* tetragonal Na2ZnSiTe4 (I-42m): HSE06 with spin-orbit coupling Eg,dir − Eg (HSE06+SOC) 0.13 eV, HSE06 energy gap without minus with spin-orbit interaction 0.10 eV
* orthorhombic ZnS (Pmn21): HSE06 with spin-orbit coupling Eg,dir − Eg (HSE06+SOC) 0.00 eV, HSE06 energy gap without minus with spin-orbit interaction 0.02 eV
* orthorhombic Rb2NiP2 (Cmcm): HSE06 with spin-orbit coupling Eg,dir − Eg (HSE06+SOC) 0.11 eV, HSE06 energy gap without minus with spin-orbit interaction 0.00 eV
* K2PdAs2 (Cmcm): HSE06 with spin-orbit coupling Eg,dir − Eg (HSE06+SOC) 0.08 eV, HSE06 energy gap without minus with spin-orbit interaction 0.01 eV
* triclinic BiB2O3F3 (P1): HSE06 with spin-orbit coupling Eg,dir − Eg (HSE06+SOC) 0.11 eV, HSE06 energy gap without minus with spin-orbit interaction 1.45 eV
* BaSrCaP2 (P3m1): HSE06 with spin-orbit coupling Eg,dir − Eg (HSE06+SOC) 0.00 eV, HSE06 energy gap without minus with spin-orbit interaction 0.00 eV
* trigonal Cu3PtTe2I3 (P-3m1): HSE06 with spin-orbit coupling Eg,dir − Eg (HSE06+SOC) 0.40 eV, HSE06 energy gap without minus with spin-orbit interaction 0.27 eV
* rhombohedral CaBi2Te4 (R-3m): HSE06 with spin-orbit coupling Eg,dir − Eg (HSE06+SOC) 0.00 eV, HSE06 energy gap without minus with spin-orbit interaction 1.14 eV
* KBiO2 (C2/c): HSE06 with spin-orbit coupling Eg,dir − Eg (HSE06+SOC) 0.00 eV, HSE06 energy gap without minus with spin-orbit interaction 0.04 eV
* rock-salt CdO: HSE06 with spin-orbit coupling Eg,dir − Eg (HSE06+SOC) 1.36 eV, HSE06 energy gap without minus with spin-orbit interaction 0.02 eV
* cubic perovskite RbPbCl3 (Pm-3m): HSE06 with spin-orbit coupling Eg,dir − Eg (HSE06+SOC) 0.00 eV, HSE06 energy gap without minus with spin-orbit interaction 1.31 eV
* CaBi2Te2Se2 (R-3m): HSE06 with spin-orbit coupling Eg,dir − Eg (HSE06+SOC) 0.00 eV, HSE06 energy gap without minus with spin-orbit interaction 1.01 eV
* tetragonal AcCuCl4 (I41/a): HSE06 with spin-orbit coupling Eg,dir − Eg (HSE06+SOC) 0.06 eV, HSE06 energy gap without minus with spin-orbit interaction 0.00 eV
* Cs3Sb7 (R3m): HSE06 with spin-orbit coupling Eg,dir − Eg (HSE06+SOC) 0.10 eV, HSE06 energy gap without minus with spin-orbit interaction 0.00 eV
* orthorhombic WICl3 (Immm): HSE06 with spin-orbit coupling Eg,dir − Eg (HSE06+SOC) 0.22 eV, HSE06 energy gap without minus with spin-orbit interaction -0.02 eV
* tetragonal K2PdCl4 (P4/mmm): HSE06 with spin-orbit coupling Eg,dir − Eg (HSE06+SOC) 0.00 eV, HSE06 energy gap without minus with spin-orbit interaction 0.06 eV